Computed values

[r2SCAN] yttrium niobium nitride (Y3NbN4) (Cmmm, No. 65): surface energy γ of the lowest-energy face in its most stable termination = 1.02 J/m², work function Φ for the most stable facet and termination = 1.78 eV
[r2SCAN] CsSrMnCrN4 (Pbcm, No. 57): surface energy γ of the lowest-energy face in its most stable termination = 0.13 J/m², work function Φ for the most stable facet and termination = 0.81 eV
[r2SCAN] W4CoSi2 (Cmmm), element: Si: surface energy γ of the lowest-energy face in its most stable termination = 1.11 J/m², work function Φ for the most stable facet and termination = 4.82 eV, proportion of silicon on the lowest-energy crystal face as viewed from above = 60 %
[r2SCAN] CsSc7Ir4Pt4Al3Te2 (Pmmm, No. 47): surface energy γ of the lowest-energy face in its most stable termination = 0.25 J/m², work function Φ for the most stable facet and termination = 0.79 eV
[r2SCAN] cesium hafnium boride (CsHf3B9) (P-3m1, No. 164): surface energy γ of the lowest-energy face in its most stable termination = 0.02 J/m², work function Φ for the most stable facet and termination = 1.38 eV
[r2SCAN] CsSc4GeS4 (R-3m, No. 166): surface energy γ of the lowest-energy face in its most stable termination = 0.34 J/m², work function Φ for the most stable facet and termination = 2.04 eV
[r2SCAN] BaNbCN (P4/nmm, No. 129): surface energy γ of the lowest-energy face in its most stable termination = 0.38 J/m², work function Φ for the most stable facet and termination = 1.91 eV
[r2SCAN] Sc4CO3 (Pm-3m, No. 221): surface energy γ of the lowest-energy face in its most stable termination = 1.17 J/m²
[r2SCAN] Ba4Nb9HO16 (P4/nmm, No. 129): surface energy γ of the lowest-energy face in its most stable termination = 0.61 J/m², work function Φ for the most stable facet and termination = 0.85 eV
[r2SCAN] Hf6Nb2C7 (Fm-3m): surface energy γ of the lowest-energy face in its most stable termination = 1.76 J/m², work function Φ for the most stable facet and termination = 3.40 eV
[r²SCAN+rVV10] BaLa5Sb2Te4 (P4/mmm): surface energy γ of the lowest-energy face in its most stable termination = 0.46 J/m², work function Φ for the most stable facet and termination = 2.04 eV
[r2SCAN] CsZr8Ga2Si4As2 (Cmmm): surface energy γ of the lowest-energy face in its most stable termination = 0.23 J/m², work function Φ for the most stable facet and termination = 1.94 eV
[r²SCAN+rVV10] CsRh4Pd6Zn4As4 (P4/mmm, No. 123): surface energy γ of the lowest-energy face in its most stable termination = 0.49 J/m², work function Φ for the most stable facet and termination = 1.02 eV
[r2SCAN] strontium zirconium nitride (Sr2Zr3N5) (P2_1/m, No. 11): surface energy γ of the lowest-energy face in its most stable termination = 0.86 J/m², work function Φ for the most stable facet and termination = 1.67 eV
[r2SCAN] Sr2La2CuO2N2 (I4/mmm, No. 139): surface energy γ of the lowest-energy face in its most stable termination = 0.51 J/m²
[r2SCAN] Zr3Al2O (P4132): surface energy γ of the lowest-energy face in its most stable termination = 1.67 J/m², work function Φ for the most stable facet and termination = 4.08 eV
[r2SCAN] barium yttrium indium oxide (Ba3YIn2O4) (P-42m, No. 111): surface energy γ of the lowest-energy face in its most stable termination = 0.39 J/m², work function Φ for the most stable facet and termination = 0.91 eV
[r2SCAN] SrY5ZnS5 (P4/nmm): surface energy γ of the lowest-energy face in its most stable termination = 0.47 J/m², work function Φ for the most stable facet and termination = 1.45 eV
[r2SCAN] Sr3Mg2RuO3 (P4/nmm): surface energy γ of the lowest-energy face in its most stable termination = 0.59 J/m², work function Φ for the most stable facet and termination = 1.03 eV
[r2SCAN] YThHfN3 (P3m1): surface energy γ of the lowest-energy face in its most stable termination = 2.09 J/m², work function Φ for the most stable facet and termination = 3.02 eV
[r2SCAN] barium zirconium aluminum germanide (BaZr12Al2Ge) (Cmcm, No. 63): surface energy γ of the lowest-energy face in its most stable termination = 0.18 J/m², work function Φ for the most stable facet and termination = 2.13 eV
[PBEsol] scandium thorium nitride (Sc8ThN9) (I4/mmm, No. 139): surface energy γ of the lowest-energy face in its most stable termination = 0.70 J/m², work function Φ for the most stable facet and termination = 1.61 eV
[r2SCAN] RbHf7N8 (R-3m): surface energy γ of the lowest-energy face in its most stable termination = 0.29 J/m², work function Φ for the most stable facet and termination = 2.53 eV
[r2SCAN] Ba2LaSc2O6 (I4/mmm): surface energy γ of the lowest-energy face in its most stable termination = 0.49 J/m²